DFT results

| Crystal | Space group | Case | Theory | Result |
|---|---|---|---|---|
| Cu2SnSb | R-3m | - | AM05 | near-Fermi-level density of states (DOS, window half-width ≈ 0.2 eV) 0.444 states/eV per atom; average band velocity magnitude at EF 10.50 10⁵ m/s |
| orthorhombic PtSi2 | Pnnm, no. 58 | - | LDA | near-Fermi-level density of states (DOS, window half-width ≈ 0.2 eV) 0.326 states/eV per atom |
| SrCuAsF | P4/nmm | +2.25% shear strain between [100] and [001] | HSE06 | near-Fermi-level density of states (DOS, window half-width ≈ 0.2 eV) 0.297 states/eV per atom; energy relative to the unstrained structure 1.141 meV/atom; shearing stress 0.890 GPa |
| tetragonal Hf4CN3 | I4/mmm, no. 139 | - | AM05 | near-Fermi-level density of states (DOS, window half-width ≈ 0.2 eV) 0.258 states/eV per atom |
| monoclinic Ba2CaNbO6 | C2/m, no. 12 | -3% uniaxial strain along [100] | r2SCAN | near-Fermi-level density of states (DOS, window half-width ≈ 0.2 eV) 0.932 states/eV per atom; energy relative to the unstrained structure 6.549 meV/atom; uniaxial tensile stress (negative in compression) -4.561 GPa |
| VWIrPt | Pmmm | on the lattice of VWIrNi | LDA | near-Fermi-level density of states (DOS, window half-width ≈ 0.2 eV) 0.484 states/eV per atom; average band velocity magnitude at EF 6.359 10⁵ m/s |
| tetragonal Mo2CuRh | P4/mmm, no. 123 | - | BEEF-vdW | near-Fermi-level density of states (DOS, window half-width ≈ 0.2 eV) 1.078 states/eV per atom; average band velocity magnitude at EF 3.401 10⁵ m/s |
| LaMnFeSi2 | I-4m2 | - | HSE06 | near-Fermi-level density of states (DOS, window half-width ≈ 0.2 eV) 0.314 states/eV per atom; spin polarization near EF -41.03 %; largest single-site spin moment (m_max) 4.070 Bohr magnetons |
| Zr3In2Al | P4/mmm | - | r2SCAN | near-Fermi-level density of states (DOS, window half-width ≈ 0.2 eV) 0.636 states/eV per atom; unscreened plasma energy averaged over polarisation directions 4.614 eV; intraband plasma frequency ωp (E ∥ ab) 5.295 eV; Drude plasma frequency for light polarized along c 2.794 eV; directionally averaged resistivity–mean free path product 13.03 10⁻¹⁶ Ω m²; resistivity–mean free path product in the basal plane 9.805 10⁻¹⁶ Ω m² |
| orthorhombic Zr2MoSi6 | C222, no. 21 | - | HSE06 | near-Fermi-level density of states (DOS, window half-width ≈ 0.2 eV) 0.203 states/eV per atom |
| orthorhombic Y2GaSi2 | Immm, no. 71 | - | r2SCAN | near-Fermi-level density of states (DOS, window half-width ≈ 0.2 eV) 0.453 states/eV per atom; unscreened plasma energy averaged over polarisation directions 4.383 eV; directionally averaged resistivity–mean free path product 16.14 10⁻¹⁶ Ω m² |
| tetragonal Zr2TiPt | P4/mmm, no. 123 | - | HSE06 | near-Fermi-level density of states (DOS, window half-width ≈ 0.2 eV) 0.691 states/eV per atom; average band velocity magnitude at EF 4.673 10⁵ m/s |
| NbMoCu6 | P4/mmm | on the lattice of NbMoAl6 | PBEsol | near-Fermi-level density of states (DOS, window half-width ≈ 0.2 eV) 1.133 states/eV per atom; spin polarization near EF 13.80 %; largest single-site spin moment (m_max) 1.121 Bohr magnetons |
| orthorhombic SnSi3CGe3 | Amm2, no. 38 | - | PBEsol | near-Fermi-level density of states (DOS, window half-width ≈ 0.2 eV) 0.247 states/eV per atom |
| rhombohedral barium digermanide | R-3m, no. 166 | on the lattice of SrGe2 | optPBE-vdW | near-Fermi-level density of states (DOS, window half-width ≈ 0.2 eV) 0.181 states/eV per atom; average band velocity magnitude at EF 4.023 10⁵ m/s |
| trigonal Ga2AlP2As | P-3m1, no. 164 | at 3 GPa | r2SCAN | near-Fermi-level density of states (DOS, window half-width ≈ 0.2 eV) 0.380 states/eV per atom |
| tetragonal WPd6Zn | P4/mmm, no. 123 | - | HSE06 | near-Fermi-level density of states (DOS, window half-width ≈ 0.2 eV) 0.230 states/eV per atom |
| tetragonal LaPtGe2Al | I4mm, no. 107 | on the lattice of LaPtGe2Si | AM05 | near-Fermi-level density of states (DOS, window half-width ≈ 0.2 eV) 0.377 states/eV per atom |
| tetragonal Mo2Ru3Al | P4/mmm, no. 123 | - | PBEsol | near-Fermi-level density of states (DOS, window half-width ≈ 0.2 eV) 0.901 states/eV per atom; shear modulus (VRH average) 115.2 GPa; Young's modulus (Voigt–Reuss–Hill average) 302.8 GPa; elastic stiffness constant C11 443.1 GPa; elastic stiffness constant C12 134.1 GPa; elastic stiffness constant C13 239.3 GPa |
| orthorhombic dicalcium cuprate | Immm, no. 71 | -3% uniaxial strain along [100] | mTASK | near-Fermi-level density of states (DOS, window half-width ≈ 0.2 eV) 0.106 states/eV per atom |
| rhombohedral V4Mo | R-3m, no. 166 | - | r2SCAN | near-Fermi-level density of states (DOS, window half-width ≈ 0.2 eV) 1.378 states/eV per atom |
| tetragonal Al2Y | I4/mmm, no. 139 | on the lattice of Mg2Y | r2SCAN | near-Fermi-level density of states (DOS, window half-width ≈ 0.2 eV) 0.865 states/eV per atom; average band velocity magnitude at EF 5.417 10⁵ m/s; unscreened plasma energy averaged over polarisation directions 6.041 eV; intraband plasma frequency ωp (E ∥ ab) 6.686 eV; Drude plasma frequency for light polarized along c 4.481 eV; directionally averaged resistivity–mean free path product 10.59 10⁻¹⁶ Ω m² |
| TaAg2In | F-43m | - | LDA | near-Fermi-level density of states (DOS, window half-width ≈ 0.2 eV) 0.637 states/eV per atom; average band velocity magnitude at EF 3.066 10⁵ m/s |
| cubic CaLaZn4 | F-43m, no. 216 | - | AM05 | near-Fermi-level density of states (DOS, window half-width ≈ 0.2 eV) 0.495 states/eV per atom |
| RuIr4 | R-3m | - | PBEsol+SOC | near-Fermi-level density of states (DOS, window half-width ≈ 0.2 eV) 0.928 states/eV per atom |
| tetragonal Ta2WTi2 | I4mm, no. 107 | - | HSE06 | near-Fermi-level density of states (DOS, window half-width ≈ 0.2 eV) 1.341 states/eV per atom |
| cubic TiPd7 | Fm-3m, no. 225 | +3% biaxial strain in the (001) plane, other dimensions held | r²SCAN+SOC | near-Fermi-level density of states (DOS, window half-width ≈ 0.2 eV) 1.024 states/eV per atom; energy relative to the unstrained structure 30.38 meV/atom; half-trace of the in-plane stress tensor (compression negative) 10.08 GPa |
| orthorhombic TaRu2 | Cmmm, no. 65 | - | LDA | near-Fermi-level density of states (DOS, window half-width ≈ 0.2 eV) 0.941 states/eV per atom |
| tetragonal SrCuPdGa2 | I-4m2, no. 119 | - | HSE06 | near-Fermi-level density of states (DOS, window half-width ≈ 0.2 eV) 0.380 states/eV per atom |
| rhombohedral Ti2Co3Al | R-3m, no. 166 | on the lattice of Sc2Co3Al | r2SCAN | near-Fermi-level density of states (DOS, window half-width ≈ 0.2 eV) 0.899 states/eV per atom |
| tetragonal MgY2Au | P4/mmm, no. 123 | - | LDA+SOC | near-Fermi-level density of states (DOS, window half-width ≈ 0.2 eV) 0.911 states/eV per atom; average band velocity magnitude at EF 3.185 10⁵ m/s |
| TiVTa6 | P4/mmm | - | HSE06 | near-Fermi-level density of states (DOS, window half-width ≈ 0.2 eV) 1.221 states/eV per atom |